Calculated properties

According to r2SCAN, for the best-conducting or the mean polarisation, TiNbCu [P4/nmm] has an energy of the lowest plasmon for the best-conducting or the mean polarisation of 12.16 eV.